Computed values

| Compound | Symmetry | Case | Theory | Remark | Surface energy [J/m2] | observed |
|---|---|---|---|---|---|---|
| RbK2Au3P2 (0001) surface | #166 | - | r²SCAN+rVV10 | - | 0.41 | - |
| ZnGa3ON3 (100) surface | #1 | - | r²SCAN | - | 1.65 | - |
| Al8GeO14 | Pmc21 | (011) surface | r²SCAN | may be polar | 1.27 | - |
| Mg2InSbO6 (10-14) surface | #146 | - | r²SCAN | may be polar | 1.67 | - |
| BaNdAlO4 | I4mm | (001) surface | r²SCAN | may be polar | 1.40 | - |
| CaHo2ZrN4 (100) surface | #119 | - | r²SCAN | - | 1.01 | - |
| GaGe3C3N (101) surface | #6 | - | r²SCAN | may be polar | 2.40 | - |
| Y2InGa2 | P4/mbm | (211) surface | r²SCAN | - | 1.19 | - |
| Hf2ZnN (011) surface | #63 | - | r²SCAN+rVV10 | - | 2.30 | - |
| TiRhAs (112) surface | #62 | - | r²SCAN | - | 1.61 | - |
| cubic antiperovskite Ca3PN (211) surface | - | - | r²SCAN+rVV10 | - | 1.21 | - |
| Pd13Ge2 (1-21) surface | #2 | - | r²SCAN+rVV10 | - | 1.75 | - |
| calcium metavanadate (CaV2O6) | #12 | (111) surface plane | r²SCAN | - | 0.50 | - |
| Y3Pd2 | R-3 | (10-11) surface | r²SCAN+rVV10 | - | 1.21 | - |
| Hf2Pd3Hg | P4mm | (110) surface | r²SCAN | - | 1.49 | - |
| SrLa2Te4 (110) surface | #122 | - | r²SCAN+rVV10 | - | 0.70 | - |
| CaAc2Ge2 | P4/mbm | (221) surface | r²SCAN+rVV10 | - | 1.15 | - |
| W2BeB (013) surface | #38 | - | r²SCAN | - | 3.59 | - |
| Ti5GaSb3 (11-22) surface | #193 | - | r²SCAN | - | 1.31 | - |
| Sr2SbH (100) surface | #123 | - | r²SCAN+rVV10 | - | 0.62 | - |
| ordered GaSb0.25P0.75 (111) surface | #38 | - | r²SCAN+rVV10 | - | 0.95 | - |
| Ti4NbGe3 | I4/mcm | (101) surface | r²SCAN | - | 1.86 | - |
| MgAl2O4 spinel | Fd-3m | (110) surface | r²SCAN | - | 2.06 | MgAl2O4 (spinel, Fd-3m): mean surface energy 1.8 J/m² (surface enthalpy, average over faces, derived indirectly, oxide melt solution calorimetry) |
| TlSn2Te3 (105) surface | #71 | - | r²SCAN+rVV10 | - | 0.36 | - |
| Ta5W (310) surface | #12 | - | r²SCAN+rVV10 | - | 3.03 | - |
| Nd5AsS5 (010) surface | #12 | - | r²SCAN | - | 0.56 | - |
| ScBC (11-24) surface | #194 | - | r²SCAN | - | 1.98 | - |
| LuAM (Lu4Al2O9) | #14 | (20-1) surface plane | r²SCAN | - | 1.39 | - |
| titanium trisulfide (TiS3) | #11 | (101) surface plane | r²SCAN+D4 | - | 0.28 | - |
| potassium tritelluride (K2Te3) | #36 | (021) surface plane | r²SCAN+rVV10 | - | 0.29 | - |
| Rb3Tl3Bi2 (021) surface | #63 | - | r²SCAN | - | 0.25 | - |
| Cs3O | P63/mcm | (10-10) surface | r²SCAN+rVV10 | - | 0.08 | - |